formula & space group & functional & V/N [Å^3/atom] \\
\hline
ZrTaGe2 & Pmmm & PET-OMAD-S (machine-learned potential) & 18 \\